First-principles data

At the r²SCAN+D3(BJ) level, orthorhombic C2 N2 Te3 (Pnma, No. 62) (+3.6% equibiaxial strain in (100)) shows a ΔE vs. the undeformed cell of 3.978 meV atom⁻¹ and a mean in-plane stress σ_∥ (positive = tensile) of 0.648 GPa.

At the r²SCAN level, orthorhombic Mn2 Nb1 Zr2 (Immm, No. 71) (remark: without LO-TO splitting) shows a highest phonon wavenumber at q = 0 (without LO–TO splitting) of 255 cm-1.